Formula & Space group & Functional & Remark & Result \\
\hline
In₂AlGaSe₆ & P1 & MGGAC & doubtful & mh* (harmonic average over directions) 0.601 m0 \\
ordered Ga₀.₂Sc₀.₈N & Imm2 & mBEEF & doubtful & mh* (harmonic average over directions) 1.530 m0 \\
Cs₂ScLuS₄ & P3̄m1 & TM & - & mh* (harmonic average over directions) 0.639 m0 \\
LaYCu₂O₄ & P3̄m1 & mBEEF & doubtful & mh* (harmonic average over directions) 4.578 m0 \\
CsAgI₂ & P4/nmm & r2SCAN+D3(BJ)+SOC & - & mh* (harmonic average over directions) 0.677 m0 \\
KLiMgSe₂ & I4̄m2 & PBEsol & - & mh* (harmonic average over directions) 0.903 m0; Hill shear modulus 10.51 GPa; aggregate Young's modulus Y (VRH) 27.51 GPa; elastic stiffness constant C11 59.31 GPa; elastic stiffness constant C12 7.98 GPa \\
SrInSiH & P3m1 & r²SCAN & - & mh* (harmonic average over directions) 0.177 m0 \\
TaBiO5 & C2/c & r²SCAN & - & mh* (harmonic average over directions) 2.609 m0 \\
AgGaP₂S₆ & C2 & optB88-vdW & - & mh* (harmonic average over directions) 0.841 m0; Hill shear modulus 16.78 GPa; aggregate Young's modulus Y (VRH) 43.19 GPa; Poisson's ratio (Hill) 0.287 \\
Mg4SnGe3N8 & P1 & r²SCAN & - & mh* (harmonic average over directions) 0.621 m0; ω_max(Γ) of the simulation cell 765.9 cm⁻¹; formation energy referenced to the Pna21 phases of MgGeN₂ and MgSnN₂ 11.08 meV/atom \\
VFe₄AlSi₂ & R3̄m & r²SCAN & - & mh* (harmonic average over directions) 0.555 m0 \\
ordered BeTe₀.₅S₀.₅ & P2/m & mBEEF & doubtful & mh* (harmonic average over directions) 0.405 m0 \\